{"compound": "ordered In0.75Ga0.25N", "space_group": "Pm", "method": "DFT (LDA)", "remark": "doubtful: it includes the strain energy of another functional's geometry", "formation energy from the elements [eV/atom]": -0.31}
{"compound": "alpha-cristobalite GeO2", "space_group": "P41212", "method": "DFT (r2SCAN)", "direction-averaged hole mass mh (harmonic mean) [mₑ]": 2.662}
{"compound": "ZrCoH3", "space_group": "Cmcm", "system": "Ni substituting for Co, 25% Ni", "method": "DFT (PBE)", "DOS within ~0.4 eV of EF [states/eV per atom]": 0.390, "spin polarization near EF [%]": -6.31, "total spin magnetic moment of the cell [μ_B]": 1.81, "maximum site-projected spin moment [μ_B]": 0.579}
{"compound": "NbSe2", "space_group": "P6_3/mmc", "system": "2D form, 4 layers", "method": "DFT (PBE)", "DOS within ~0.2 eV of EF [states/eV per atom]": 0.862}
{"compound": "Na3SbSeS3", "space_group": "R3m", "method": "PW91", "computed largest energy gap near the Fermi level [eV]": 1.747, "computed E_LUMO − E_HOMO [eV]": 1.747}
{"compound": "Pb2HfTiO6", "space_group": "Pmm2", "system": "fluorine dopant on an oxygen site (site 5 of 5), 8.33% F", "method": "DFT (PBE)", "remark": "doubtful", "total spin magnetic moment of the cell [μ_B]": 0.169, "maximum site-projected spin moment [μ_B]": 0.082}
{"compound": "ordered Sc0.6In0.4N", "space_group": "C2/m", "system": "neutral missing nitrogen atom (next to 1 In and 5 Sc), 30-atom cell, from the pure elements", "method": "optB88-vdW", "remark": "doubtful: it includes the strain energy of another functional's geometry", "E_form [eV]": 3.48}
{"compound": "FePt2Ni", "space_group": "P4/mmm", "system": "(110) surface, 3.8 Å film", "method": "DFT (PBE)", "mean nearest-neighbour (NN) spacing [Å]": 2.552, "film thickness (nucleus to nucleus) [Å]": 1.917, "shortest interatomic contact [Å]": 2.466}
{"compound": "HgZn2SeTe2", "space_group": "P3m1", "method": "DFT (PBEsol)", "remark": "without LO-TO splitting", "highest-frequency Γ mode without LO–TO splitting [cm-1]": 192}
{"compound": "SnCuO2", "space_group": "P4mm", "system": "sheet, 1 layer", "method": "MACE-MPA-0 (machine-learned potential)", "remark": "doubtful: it includes the strain energy of another functional's geometry", "formation energy from the elements [eV/atom]": -0.96}
{"compound": "Mg4ZnO5", "space_group": "R-3m", "system": "neutral O vacancy (site 3 of 3), 40-atom cell", "method": "PBEsol0", "computed E_LUMO − E_HOMO [eV]": 2.738}
{"compound": "L12 Ni3Mn", "space_group": "Pm-3m", "system": "(111) surface, 6.1 Å film", "method": "DFT (PBE)", "remark": "doubtful: it includes the strain energy of another functional's geometry", "surface energy σ [J/m^2]": 2.06}